Simulation summary

yttrium nitride (space group P6₃/mmc) / LDA (remark: doubtful: it includes the strain energy of another functional's geometry) / ΔE relative to the B1 phase 138.8 meV atom⁻¹